| compound | system | theory | remark | ΔG of the reactant complex vs. separated reactants (25 °C) [kJ/mol] | Gibbs activation energy ΔG‡ of TS1 measured from the separate reactants (2 H transfers with formation of the Si-O bond, 25 °C) [kJ/mol] | ΔG of the adduct intermediate with respect to the separate reactants at 25 °C [kJ/mol] | ΔG of the product complex vs. separated reactants (25 °C) [kJ/mol] |
|---|---|---|---|---|---|---|---|
| aqueous hydrolysis of the silicon–nitrogen bond by H2O in silicon nitride modeled as the Si(OH)3-NHSiH3 cluster | 1 further explicit water, in pure water, associative path | r2SCAN-D4/SMD//B3LYP-D4 | this method missed its lab check | 8.3 | 80.8 | 21.5 | -23.8 |